| formula | space group | system | method | result | measured |
|---|---|---|---|---|---|
| tetragonal lead(II) titanate | - | (100) in-plane biaxial strain of +3.6%, no out-of-plane cell relaxation | DFT-PBEsol | lowest optical phonon at the zone centre (negative if imaginary) 79.71 cm⁻¹; mean electronic relative permittivity 6.669; long-wavelength refractive index (mean over directions) 2.582 | unstrained PbTiO3 (P4mm): electronic permittivity = 6.25; unstrained PbTiO3 (tetragonal, P4mm): refractive index = 2.75 (at 589 nm) |
| Sr3HfMn2O9 | P4mm | -2.25% (001) biaxial strain | DFT-PBEsol | density of states within about 0.4 eV of the Fermi level 0.268 states/eV per atom; spin polarisation near the Fermi level -27.65 %; largest spin moment on one atom 2.626 μB; energy relative to the unstrained cell 5.917 meV/atom; mean in-plane stress, positive in tension -4.103 GPa | - |
| GaAlN2 | P4/mmm | ε_[001] = -1%, uniaxial | DFT-PBE | mean transverse strain 0.324 % | - |
| WC-type molybdenum mononitride | P-6m2 | - | PBE+D3(BJ) | formation energy -0.43 eV/atom | MoN (phase not stated): formation enthalpy = -70 kJ/mol |